First-principles data

compound, space group, case, theory, result, expt.
Ni2Si, I4/mmm, -, PBE, heat of formation -0.43 eV per atom, "Ni2Si (anti-PbCl2 type, low-temperature form, Pnma): formation enthalpy = -132 kJ/mol (298 K)"
ZrPtGe, F-43m, -, r2SCAN+rVV10, magnetic moment 0.00 μ_B/atom, -
CuZnS2, P3m1, -, r²SCAN, volume per atom 18.4 Å^3/atom, -
Hf2Bi, I4/mmm, -, r2SCAN+rVV10, density ρ 13.90 g/cm^3; formation energy with respect to competing phases 36 meV per atom; crystal binding energy relative to isolated atoms 5.51 eV per atom; total DOS at the Fermi energy 0.70 per eV per atom, -
"HfO2: monoclinic HfO2 with 1 Ti and 2 H added, and 1 Hf removed, structure e0593f", -, -, PBEsol, E − E_start -0.23 eV, -
Ba3CaTb8Pd4O20, Pnc2, pair: Ba Ca, "PET-OMat, in a cluster expansion on structures that the potential relaxed and DFT didn't", anti-site defect concentration at T = 1000 K (MLIP-trained CE) 72.5 %; ordering energy from an MLIP-based cluster expansion 1 meV per atom, -
PbFCl-type YSF, -, -, r²SCAN, shear modulus μ 61 GPa; modulus of elasticity 155 GPa, -
Cs2Cu2TiSe4, P4_2/mcm, "point defect v_Se⁰, selenium chemical potential at its upper limit", r²SCAN, formation energy 3.95 eV, -